Computed values

N solute at the Σ9(114)[1-10] STGB in bcc W, one solute per 0.85 nm² of boundary area / RPBE (remark: the same calculation in r2SCAN missed its lab check) / segregation energy from an interstitial site in bulk W (negative if bound) (most stable site): -2.42 eV